Computed values

| Crystal | Symmetry | System | Theory | Remark | Result |
|---|---|---|---|---|---|
| Si dangling bond (backed by two Si and one O) with added F near the interface of HfO2/SiO2 on Si(001) (model 2) | - | 0.6 Å into the Si from interface 4, the lower (001) face of Si against SiO2 | HISS | one site in one model; the site was built around H, so may be tight; a lower structure may be missing; not checked against measurements | binding energy of F relative to a free F atom (positive if bound), charge state 0 before and after binding 6.30 eV; binding energy Eb with respect to a free F atom (EF at the Si VBM, Eb > 0 if bound) 6.00 eV; fluorine binding energy referenced to the free atom for a Fermi level in the middle of the silicon band gap (positive when bound) 6.30 eV; binding energy referenced to a single F atom in vacuum (n-type limit with EF at the Si CBM, positive for exothermic binding) 6.30 eV |
| Sn_6 cluster on monolayer MoS2 | - | lowest form found, unreacted with the surface | rev-vdW-DF2 | the same calculation in r2SCAN+rVV10 missed its lab check | energy gain per atom on clustering of isolated adatoms (positive if clustering is favorable) 1.57 eV; ΔE for detaching one adatom to infinite separation on the surface 2.20 eV; splitting energy into 4-atom + 2-atom adsorbed clusters 2.41 eV; splitting energy into 3-atom + 3-atom adsorbed clusters 2.62 eV |
| amorphous InGaZnO4 | - | O atom (bonded to 1 In, 1 Ga and 1 Zn; to 2 In, 1 Ga and 1 Zn without the defect; 2.99 Å from the defect) at interstitial H (charge -1; as a hydroxyl; nearest metals Ga at 2.3 Å, Ga at 2.5 Å, Zn at 2.8 Å, In at 2.9 Å and In at 3.0 Å) | r2SCAN meta-GGA | such values missed their lab check; a learned potential made the glass; it may ionize in a larger cell; metals trap two of the electrons, and in HSE06 such forms are almost never as stable as charge +1; includes a lasting rearrangement of the glass | C_Q (e²qQ/h) of ¹⁷O 4.82 MHz; asymmetry ηQ of the quadrupole coupling tensor 0.27 |
| an adlayer of WCp on Si-terminated tetragonal WSi2(112) | - | 1.66 nm² cell | rev-vdW-DF2 | not checked against measurements | mean formation energy per adsorbate at 0.6 per nm², against W(s), CH4(g) and H2(g) 3.83 eV; mean formation energy per adsorbate at 1.2 per nm², against W(s), CH4(g) and H2(g) 3.85 eV; mean formation energy per adsorbate at 1.8 per nm², against W(s), CH4(g) and H2(g) 3.83 eV; mean formation energy per adsorbate at 2.4 per nm², against W(s), CH4(g) and H2(g) 3.85 eV; mean formation energy per adsorbate at 3.0 per nm², against W(s), CH4(g) and H2(g) 4.10 eV; mean formation energy per adsorbate at 3.6 per nm², against W(s), CH4(g) and H2(g) 4.35 eV |
| free-standing monolayer 1H-MoS2 with one Nb_Mo substitutional defect and one adsorbed K atom | - | - | rev-vdW-DF2 on r2SCAN+rVV10 geometries | not checked against measurements | Eb for penetration through the sheet, from the landing site 11.60 eV |
| cubic CoSi | P2_13, no. 198 | Sb substitutional on Si (Sb_Si) | r2SCAN meta-GGA | - | point-defect relaxation volume from a 216-site supercell calculation 10.0 Å^3; minimum interatomic distance between the defect atom and Co 2.40 Å; Bader net charge of the antimony atom forming the defect 0.36 e |
| W (110), bare | - | reaction Ru(tmm)(CO)3 → Ru(tmm)(CO)2* + CO* (Ru(tmm)(CO)3 = tricarbonyl(trimethylenemethane)ruthenium) at a full inhibitor layer of butanal (bound by butanal → C4H7O* + ½ H2; 4.0 per nm²), less one molecule per cell,, 1.48 nm² cell | optB88-vdW//r2SCAN+rVV10 | not checked against measurements; the inhibitors move aside, over an unknown barrier | ΔEr for forming the adsorbed products from the non-interacting reactants -2.17 eV |
| Cu (111), bare | - | reaction HfCp(NMe2)3 → C11H22HfN3* + H* (by C-H scission; HfCp(NMe2)3 = (cyclopentadienyl)tris(dimethylamido)hafnium) at a full inhibitor layer of pivalic acid (bound by tBuCOOH → C5H9O2* + ½ H2; 3.4 per nm²), less one molecule per cell,, 1.48 nm² cell, gas at 10 Pa | transition-state theory on r2SCAN+rVV10 | not checked against measurements; an unconfirmed saddle; assumes that the H is carried off; the inhibitors move aside, over an unknown barrier; with estimated vibrations | log10 of net reaction events per site per second at 150 °C, disregarding competing reactions -3.3; log10 of net reaction events per site per second at 250 °C, disregarding competing reactions -3.1; log10 of net reaction events per site per second at 350 °C, disregarding competing reactions -3.0 |
| surface reaction AlH(CH3)2* + TiI4* → AlH(CH3)2I* + TiI3* on the Al-terminated γ-TiAl(110) surface | - | - | harmonic transition-state theory on RPBE//rev-vdW-DF2 | an adsorbate has partly split; may include the slab's own magnetism; close to its periodic image, so may depend on the cell's size; only an estimate, as no saddle converged | lg(k_rev/s⁻¹) at 300 °C, site-normalised, unit coverages 6.7 |
| c-BN | - | Cu interstitial defect (Cu_i), charge +1, no free-carrier scattering, 1e20 defects/cm³ | r2SCAN + T-matrix and Boltzmann transport | this method missed its lab check on dopants that give free carriers; the defect's scattering is probably a little low | mean phonon relaxation rate due to defect scattering at 3 THz 18 ns⁻¹; mean phonon relaxation rate due to defect scattering at 4 THz 730 ns⁻¹; mean phonon relaxation rate due to defect scattering at 6 THz 81 ns⁻¹; mean phonon relaxation rate due to defect scattering at 8 THz 60 ns⁻¹; mean phonon relaxation rate due to defect scattering at 12 THz 130 ns⁻¹; mean phonon relaxation rate due to defect scattering at 16 THz 190 ns⁻¹ |
| parallel bilayer of GaSe-type AlS on H-MoTe2 midway between AbA BccB and AbA CaaC stacking | - | sites lettered from the bottom, anions in capitals, strained to a common lattice | rev-vdW-DF2 in Quantum ESPRESSO on VASP's geometries | not checked against measurements; sensitive to the choice of valence shells | energy relative to AbA BccB stacking 17.36 meV per unit cell |
| LaF3 (0001) surface | - | reaction LaI3* → La vacancy + LaI3(g) at a top La atom (originally bonded to 9 F), 1.33 nm² cell | r2SCAN+rVV10 | not checked against measurements | desorption energy of the volatile etch product 6.88 eV |
| the gas-phase dissociative electron attachment e⁻ + Zr(NEt2)2 → Zr(NEt2)⁻ + NEt2 | - | - | PBE0-D3(BJ)//ωB97X-D3(BJ) | not checked against measurements; a ground state's spin is unsure | 0 K thermochemical threshold energy 3.32 eV |
| amorphous 2:1:1 indium-gallium-zinc oxide | - | O atom (bonded to 2 In and 1 Ga; 3.97 Å from the defect) at interstitial H (charge +1; as a hydroxyl; nearest metals In at 2.5 Å, Ga at 2.7 Å, In at 2.7 Å, In at 2.8 Å and In at 3.1 Å) | r2SCAN meta-GGA | not checked against measurements; a learned potential made the glass; without the cell's charged background, about 0.2 eV higher per unit of positive charge; with the core hole its sign may differ | ΔEB(O 1s, initial state) with respect to the pristine-film O average -0.08 eV; change in the atom's initial-state O 1s binding energy on introducing the defect 0.17 eV |
| Si• with Ge, O and Si back bonds near the interface of HfO2/SiO2 on Si0.75Ge0.25(001) coherently strained to Si | - | 0.6 Å into the Si0.75Ge0.25 from interface 1, the upper (001) face of Si0.75Ge0.25 against SiO2, total charge 0, reaction: Si• + HCl → Si-Cl + H | HISS | one path at one site in one model; the released atom ends up bonded, not free; an end point may not be fully relaxed; not checked against measurements | ΔE(∞), reactants and products each at infinite separation 0.65 eV |
| reaction Al(CH3)3(g) + SiH2Cl2(g) → Al(SiHCl2)(CH3)2(g) + CH4(g) | - | - | PBE0-D3(BJ)//ωB97X-D3(BJ) | not checked against measurements | 298 K reaction enthalpy -17.9 kJ/mol |